Simulation summary

Compound	Space group	Functional	Atomic volume [Å^3/atom]
La2ZnGe3	Pmm2	r2SCAN	23.3
Fe9(PO4)8	P-1	r²SCAN+U	12.9
CsAgLaCl₅	C2/c	r²SCAN+rVV10	33.6
Mn₂Pd₈Bi	C2/m	r2SCAN	15.7
Y3BeCrS7	P63	r2SCAN	20.0
EuVO₃Cl	P2₁/c	r2SCAN	14.9
RhCu₃	C2/m	r2SCAN	12.2
La₂IrPd₃Ge₄	P4mm	r2SCAN	19.3
Mg4Ir7Ge6	Im-3m	r2SCAN	15.6
MoMnAs₂	Pmn2₁	r2SCAN	16.1
Hf₂Se₃	C2/m	r2SCAN	22.5
Mg₃AuZn	Imma	r2SCAN	20.1
Ba₂MgAu₃Sn₄	P4̄m2	r2SCAN	26.7
Y3Zn4Ga2	C2/m	r2SCAN	20.1
HfV₄Mn₅	P4/mmm	r2SCAN	14.3
Ba₂Ag₄InGa₃	P4̄m2	r2SCAN	24.3